With r²SCAN, we obtain for Zr₆N₅ (space group C2/m) a ratio of the second-greatest to the greatest of the three principal plasma energies of 0.99, a share of sunlight that a flat surface absorbs of 33 %, a transmittance of daylight through a film 10 nm thick of 23 %, a plasmonic quality −ε1/ε2 at 633 nm of 0.60, a reflectance at 633 nm of 70 % and a contrast of the reflectance between polarisations at 633 nm of 2 points.